{"formula": "CaGeCl4", "sg": "C2/m, no. 12", "xc": "r2SCAN+rVV10", "hole conductivity effective mass (directional harmonic mean) [m_0]": 1.169}